Computed values

HSE predicts that B2SbAs (Cm) (Cm order with 56% unlike pairs) has a formation energy of 0.2 eV/atom.

HSE predicts that trigonal CsCaSbCl6 (#149) has a formation energy of -1.7 eV/atom.

rev-vdW-DF2 gives rhombohedral Hf2PtS6 (#148) a formation energy of -1.2 eV/atom.

r²SCAN gives trigonal MgSnF6 (#149) a formation energy of -3.2 eV/atom.